Calculated properties

Q: What does r2SCAN+rVV10 give for indium monotelluride (space group No. 12)?
A: The electron affinity (EA) of a single layer is 3.52 eV, the layer thickness between outermost atomic planes is 6.11 Å, the stacking period per layer in the parent crystal is 7.70 Å and the shortest interlayer contact is 3.91 Å.